Calculated properties

compound & system & theory & H-Sb bond length of the newly formed bond in the product [Å] \\
\hline
otherwise clean (110)-oriented AlSb surface & reaction C(CH3)3* → H* + CH2C(CH3)2(g) (β-hydride elimination; the group's β H atom goes to a surface Sb atom that is bonded to its site) at two bonded surface atoms (Al-C(CH3)3 and bare Sb), slab model with a 1.61 nm² lateral cell & r2SCAN+rVV10 & 1.70 \\